Calculated properties

HSE06 predicts that Al3LaSc2 [P4/mmm, #123] has a computed band gap of 0.00 eV.
HSE06+BSE predicts that F6ScTl [R-3, #148] has a binding energy of the lowest direct exciton of 1.868 eV, an energy of the lowest bright exciton of 4.501 eV and a refractive index at 589 nm with excitons of 1.684.
PBEsol predicts that AsCMoTi [P63mc, #186] has a formation energy of -0.66 eV per atom.
HISS+SOC gives AlAsIn3N3 [Pm, #6] a volume of 17.4 Å³ per atom.